According to DD-PBE0, As3Ga2K2 [P21/c] (+0.75% [100] uniaxial strain) has a calculated band gap of 1.67 eV. At the HSE06@PBE level, PbCdS2 [P3m1] (on the lattice of PbCdSe2) (remark: doubtful: a control may not isolate what it is meant to, or may not be quite as described) shows a calculated band gap of 2.05 eV. According to SG4, BiMg6NSb [F-43m] ((001)-plane biaxial strain: +1%) has a calculated band gap of 0.00 eV. According to PBEsol, AgZr2 [I4/mmm] has a calculated band gap of 0.00 eV.